Calculations on an ordered monolayer of the carboxylic acid C5H10O2 (R-COOH → RCOO* + H*, R = butyl, H* on a surface anion) on pristine (010) surface of β-Ga2O3 (4.37 molecules per nm², 3 per cell) with rev-vdW-DF2 (remark: this kind of calculation missed its lab check; such tilts were far too large) yield an average inclination of the tails to the substrate normal of 45.3 degrees. With RPBE, we obtain for Y2O3 (yttrium sesquioxide) [Ia-3] (bixbyite-type structure, in shear on (011) along [100], other stresses relaxed) a true stress in shear at 1.4% strain of 0.94 GPa, a true stress in shear at 3.5% strain of 2.33 GPa, a true stress in shear at 7% strain of 4.61 GPa, a true stress in shear at 10.5% strain of 6.81 GPa, a true stress in shear at 14% strain of 8.87 GPa and a true stress in shear at 17.5% strain of 10.7 GPa. With r²SCAN+rVV10, we obtain for zinc blende AlN with Li on 16.7% of the cation sites and Ta on 16.7% of the cation sites (stress-free, one quasi-random Al32Li8Ta8N48 cell) an effective coordination of Al atoms of 3.8, an average bond length of Al of 1.888 Å, an effective coordination of Ta atoms of 3.9, an average bond length of Ta of 1.939 Å, an effective coordination of Li atoms of 3.7 and an average bond length of Li of 2.045 Å. With HSE06 ΔSCF on r²SCAN geometries, we obtain for a Zn atom (neighbours O at 2.01, 2.01 and 2.02 Å; H at 1.75 Å; nearest metal Ga at 2.86 Å; 1.75 Å from the defect) at an O vacancy holding two H (charge 0; as two H on metals; the missing O was bonded to 1 Ga and 3 Zn; nearest metals Ga at 1.6 Å, Zn at 2.1 Å, Zn at 2.2 Å, Zn at 2.7 Å and Zn at 3.4 Å) in amorphous In-Ga-Zn oxide (In:Ga:Zn = 1:3:6) (remark: not checked against measurements; a learned potential made the glass) a zinc 2p core-level binding energy minus its mean value in the film without defects of 0.55 eV. With r²SCAN+rVV10, we obtain for a parallel bilayer of MgBr2 in AbC AbC stacking (sites lettered from the bottom, anions in capitals) an interlayer spacing d (between the facing atomic planes) of 3.295 Å, an interlayer shear mode frequency in the rigid-layer approximation of 14.7 cm^-1 and an interlayer breathing mode frequency in the rigid-layer approximation of 30.6 cm^-1. With PBEsol on HSE06 geometries, we obtain for the complex formed by S on a lattice site and As on a lattice site in Si (elemental silicon) (charge 0, spin 1/2, about Cs symmetry, nucleus: Si with 4 Si at 2.36 to 2.37 Å, 5.87 Å from the atom with the most spin, mean of 2 alike) (remark: the cell is far too small for this state; the isotropic part lacks core polarization) a ²⁹Si isotropic hyperfine coupling constant of -20.1 MHz and an A_dip(²⁹Si) (A∥ = A_iso + 2A_dip) of -0.43 MHz. With r²SCAN+rVV10, we obtain for an α-In2Se3-type monolayer of AlGaS2Se (S-Al-Se-Ga-S from the bottom) (the polar form is the one with its fourfold metal below, uniform polarization reversal at fixed lattice, at the transition state) (remark: not checked against measurements) an Al–Se distance, CN(Al) = 4 of 2.30 Å, an Al–S distance, CN(Al) = 4 of 2.32 Å, a shortest gallium–sulfur distance for 6-coordinate gallium of 2.33 Å, a d_max(Ga–S) for 6-coordinated Ga of 2.40 Å, a shortest gallium–selenium distance for 6-coordinate gallium of 2.59 Å and a d_max(Ga–Se) for 6-coordinated Ga of 2.99 Å. Calculations on HI adsorbed on Ru(0001) precovered with 6.9 Cl per nm² (1.02 nm² cell) with rev-vdW-DF2 (remark: this method missed its lab check on clean surfaces) yield an adsorbate binding energy (negative = attractive) of -0.29 eV. Calculations on the etch step (*Ge)2(*GeH)Ge(OH) + H2O(g) → (*Ge)(*GeH)Ge(OH)2 + *GeH (H2O breaking the Ge-Ge back bond) on germanium (100) surface in the 2×1 reconstruction with one hydrogen atom at each end of every dimer (1.28 nm² cell) with r²SCAN+rVV10 yield an interatomic distance between the newly bonded Ge and O atoms in the product of 1.80 Å and an interatomic distance between the newly bonded Ge and H atoms in the product of 1.54 Å. With HISS, we obtain for V_O with 2 added F near the a-La2O3/a-SiO2 interface (1.8 Å into the amorphous La2O3 from interface 1) (remark: one site in one model; the defect moves or rebonds away from this site; a lower structure may be missing; includes a wider rearrangement of the stack; not checked against measurements) an energy change on passivation, atoms exchanged with F2 molecules, Fermi level at midgap of amorphous La2O3 (negative if exothermic) of -8.71 eV and a reaction energy of defect + 2 HF → passivated defect + H2 (negative if exothermic), Fermi level at mid-gap of amorphous La2O3 of -2.63 eV. Calculations on an intermediate of the gas-phase reaction RuCp2 + Si(NH2)(OSiH3)3 → Ru(NH2)Cp + Si(OSiH3)3(cyclo[CHCHCHCHCH]) (singlet, with both the old and the new bonds; second reactant: a molecular model of an amino group on oxide; surface modeled: silicon oxynitride) with PBE0-D3(BJ)//ωB97X-D3(BJ) (remark: not checked against measurements) yield an enthalpy relative to the separated reactants at 298 K of 158.8 kJ/mol. With PBEsol on HSE06 geometries, we obtain for the complex formed by a vanadium dopant on a Si site and Si on the C site in 4H-carborundum (4H polytype, charge 0, spin 1/2, on the quasi-cubic site of C and the quasi-cubic site of Si, about C1 symmetry) a total spin population on the C atoms of 0.09 electrons, a total spin population on the Si atoms of 0.12 electrons and a total spin population on the V atoms of 0.79 electrons.